DFT results

compound & space group & system & theory & remark & square-wire resistivity at 295 K (5 nm wide) [μΩ cm] & square-wire resistivity at 295 K (10 nm wide) [μΩ cm] & square-wire resistivity at 295 K (20 nm wide) [μΩ cm] \\
\hline
LuCu2 intermetallic & Imma & (010) single crystal, in-plane transport perpendicular to [100], fully diffuse surface scattering (p = 0) & r²SCAN + a Boltzmann size-effect model & not checked against measurements; its bulk resistivity comes from a calculation that missed its lab check & 62.8 & 44.1 & 34.7 \\